{"formula": "CsKYInCl6", "sg": "R3", "xc": "PET-MAD-S 1.6 (machine-learned potential)", "formation energy [eV per atom]": -2.20}
{"formula": "RbAgSnCl6", "sg": "P312", "xc": "r2SCAN meta-GGA", "formation energy [eV per atom]": -1.32}
{"formula": "AgCu4Hf", "sg": "F-43m", "xc": "DFT (PBEsol)", "formation energy [eV per atom]": -0.17}
{"formula": "SnTe8Ti2Zr", "sg": "C2/m", "xc": "DFT-LDA", "remark": "doubtful: it includes the strain energy of another functional's geometry", "formation energy [eV per atom]": -0.53}
{"formula": "AgBaS2ScSe", "sg": "Cmcm", "xc": "optB88-vdW", "remark": "doubtful: it includes the strain energy of another functional's geometry", "formation energy [eV per atom]": -1.63}
{"formula": "Ba2Br2O2Zn", "sg": "C2/m", "xc": "TPSS", "remark": "doubtful: it includes the strain energy of another functional's geometry", "formation energy [eV per atom]": -2.24}
{"formula": "Cu2Sr", "sg": "I4_1/amd", "xc": "r2SCAN+SOC", "formation energy [eV per atom]": -0.03}
{"formula": "CuGaLaSc", "sg": "F-43m", "xc": "MS-B86bl", "formation energy [eV per atom]": -0.36}
{"formula": "Ag4BiSn", "sg": "P4/mmm", "xc": "PET-OMat-S (machine-learned potential)", "formation energy [eV per atom]": 0.05}
{"formula": "Pd3TaTi4", "sg": "P4/mmm", "xc": "WC", "remark": "doubtful: it includes the strain energy of another functional's geometry", "formation energy [eV per atom]": -0.41}
{"formula": "In3Al2SbS6", "sg": "C2/m", "xc": "HSE06 hybrid DFT", "formation energy [eV per atom]": -0.60}
{"formula": "Ba2CdAs2", "sg": "Cmc21", "xc": "DFT (PBEsol)", "formation energy [eV per atom]": -0.97}
{"formula": "AlInN3Sc", "sg": "P3m1", "xc": "PET-OMat-S (machine-learned potential)", "formation energy [eV per atom]": -0.88}
{"formula": "AlMgNiPt", "sg": "F-43m", "xc": "r2SCAN meta-GGA", "formation energy [eV per atom]": -0.72}
{"formula": "AgAlGeO4", "sg": "I-4", "xc": "r2SCAN+D3(BJ)", "remark": "doubtful: it includes the strain energy of another functional's geometry", "formation energy [eV per atom]": -1.97}
{"formula": "TaTi4VC3", "sg": "P3m1", "xc": "HSE06 hybrid DFT", "remark": "doubtful: it includes the strain energy of another functional's geometry", "formation energy [eV per atom]": -0.71}
{"formula": "AuGaYZn2", "sg": "I-4m2", "xc": "SevenNet-l3i5 (machine-learned potential)", "formation energy [eV per atom]": -0.47}
{"formula": "As2BiLa3", "sg": "P-3m1", "xc": "r2SCAN meta-GGA", "formation energy [eV per atom]": -1.65}
{"formula": "CaS3Sn2", "sg": "P-3m1", "xc": "HSE06 hybrid DFT", "remark": "doubtful: it includes the strain energy of another functional's geometry", "formation energy [eV per atom]": -0.95}
{"formula": "Hg4STe4Zn", "sg": "Cm", "xc": "DFT-LDA", "remark": "doubtful: it includes the strain energy of another functional's geometry", "formation energy [eV per atom]": -0.20}
{"formula": "ZrRuPdGa", "sg": "I-4m2", "xc": "r2SCAN meta-GGA", "formation energy [eV per atom]": -0.67}
{"formula": "BeInAlTe4", "sg": "I-4", "xc": "DFT (PBEsol)", "formation energy [eV per atom]": -0.33}
{"formula": "AgAlCaTe3", "sg": "P1", "xc": "DFT (PBEsol)", "formation energy [eV per atom]": -0.67}
{"formula": "Cu5NiSn2", "sg": "I4/mmm", "xc": "MS2", "remark": "doubtful: it includes the strain energy of another functional's geometry", "formation energy [eV per atom]": -0.05}